Calculated properties

A freestanding sheet of Sn₂Ge₂P₂IBr was studied in DFT-r2SCAN, where its calculated minimum direct band gap equals 1.205 eV.